Simulation summary

Li$_{2}$ZrCoCu$_{2}$Al$_{3}$ (Amm2) by DFT (PBEsol) → formation energy -0.2 eV per atom
MoRu$_{4}$Ni$_{3}$ (Pmm2) by AM05 → formation energy 0.1 eV per atom
Na$_{3}$LiPo$_{4}$Se$_{4}$S$_{4}$ (C222) by AM05 (remark: doubtful: it includes the strain energy of another functional's geometry) → formation energy -0.5 eV per atom
ZrTaSnSe6 (Cm) by r²SCAN+D3(BJ) → formation energy -0.9 eV per atom
PtAg3Zn4 (P4/mmm) by PET-OMat-S (machine-learned potential) (remark: doubtful: it relaxed to a cell whose proportions differ from the given one's by over 8%) → formation energy -0.2 eV per atom
ScZrIrAg (F$\bar{4}$3m) by DFT (PBEsol) → formation energy -0.5 eV per atom
MgSnBi2 (I-42d) by PET-MAD-S 1.6+D3(BJ) (machine-learned potential) → formation energy 0.0 eV per atom
Al2BP2As (I-4m2) by rSCAN (remark: doubtful: it includes the strain energy of another functional's geometry) → formation energy -0.4 eV per atom
Ga$_{2}$AlBAs$_{4}$ (Cm) by DFT-LDA (remark: doubtful: it includes the strain energy of another functional's geometry) → formation energy -0.2 eV per atom
Ba$_{3}$ZrRu$_{2}$O$_{9}$ (P6$_{3}$/mmc) by r²SCAN+D3(BJ) → formation energy -2.6 eV per atom
Zr$_{3}$NbPd$_{2}$ (P4/mmm) by BEEF-vdW (remark: doubtful: it includes the strain energy of another functional's geometry) → formation energy -0.4 eV per atom
Ti$_{4}$AuGaC$_{2}$ (P$\bar{6}$m2) by hybrid DFT (HSE06) (remark: doubtful: it includes the strain energy of another functional's geometry) → formation energy -0.8 eV per atom
Sb$_{2}$AsTe$_{2}$ (C2/m) by r²SCAN+rVV10 (remark: doubtful: it includes the strain energy of another functional's geometry) → formation energy -0.1 eV per atom
YCuSTe (R$\bar{3}$m) by DFT (r2SCAN) → formation energy -1.3 eV per atom
Sn5Se5S (C2/m) by PET-MAD-S 1.6 (machine-learned potential) → formation energy -0.4 eV per atom
SrIr$_{2}$Si$_{2}$ (I4/mmm) by DFT (r2SCAN) → formation energy -1.0 eV per atom